| crystal | symmetry | method | result |
|---|---|---|---|
| Ag2S3Sb | Imm2 | r²SCAN+rVV10 | elastic constant (C44) 10.9 GPa; elastic constant (C55) 17.1 GPa; elastic constant (C66) 3.6 GPa |
| Cu2HgSeSiTe3 | Cm | r²SCAN+rVV10 | elastic constant (C11) 93.7 GPa; elastic constant (C12) 30.4 GPa; elastic constant (C13) 50.5 GPa; elastic constant (C22) 102 GPa; elastic constant (C23) 49.7 GPa; elastic constant (C33) 75.8 GPa |